crystal; case; method; remark; transition-state energy for polarization switching, relative to the initial polar state [meV per formula unit]
wurtzite Al0.67Sc0.33N with 8.33% B on the cation sublattice; (0001) thin film, -3% epitaxial strain, one Al28Sc16B4N48 SQS supercell, lowest unconstrained path found for ferroelectric switching of 48 f.u.; HSE06 on r2SCAN+rVV10 geometries; not checked against measurements; 36.7